## VMo (space group Pm-3m), Nb incorporated on the vanadium sublattice, 1 in every 16 substituted
MACE-MPA-0 (machine-learned potential) results
ΔE_sub: 0.32 eV

## HfCoAs (space group Pnma)
mBEEF results
remark: doubtful: it includes the strain energy of another functional's geometry
formation energy per atom: -0.85 eV atom⁻¹

## Mg2HgZnTe4 (space group P3m1)
PET-MAD-S 1.6 (machine-learned potential) results
remark: without LO-TO splitting
highest phonon wavenumber at q = 0 (without LO–TO splitting): 284 1/cm

## YbPb3 (space group Pm-3m), (111) surface, 11.1 Å film
TM results
remark: doubtful: it includes the strain energy of another functional's geometry
surface energy: 0.63 J/m²

## SnO2 (space group P6322)
SevenNet-0 (machine-learned potential) results
formation energy per atom: -1.31 eV atom⁻¹
expt.: SnO2 (P42/mnm): formation enthalpy = -577.6 kJ/mol (298 K)

## (10-11)-oriented ZrCr6Ge6 surface (space group P6/mmm), 11.5 Å slab
r2SCAN+rVV10 results
remark: doubtful: it includes the strain energy of another functional's geometry
surface energy: 2.09 J/m²

## (11-20)-oriented TiNb2Ru3 surface (space group P-3m1), 6.6 Å slab
DFT-HSE06 results
remark: doubtful: it includes the strain energy of another functional's geometry
surface energy: 2.25 J/m²

## MgZrSc5Sn (space group Amm2)
PET-OMat-S (machine-learned potential) results
GH: 36.05 GPa
aggregate Young's modulus Y (VRH): 90.30 GPa
highest Γ-point phonon frequency of the simulation cell: 241.1 1/cm
ΔH_mix relative to MgZr6Sn (P-6m2) and MgSc6Sn (P-6m2): 9.484 meV atom⁻¹
Poisson's ratio from the Hill-averaged bulk and shear moduli: 0.253
longitudinal sound speed in the polycrystalline material: 5.146 km s⁻¹